Computed values

| compound | case | method | remark | activation energy of the vacancy hop relative to Pd's own (barrier difference less binding) [eV] |
|---|---|---|---|---|
| Mg-for-Pd substitution in amorphous Pd$_{80}$Si$_{20}$ | mean value over the sites sampled | DFT-r2SCAN | this method missed its lab check; a learned potential made the glass; some hops differ from the host atom's; only 1 site gave a value; sites were chosen for an easy hop of the host's atom | -0.20 |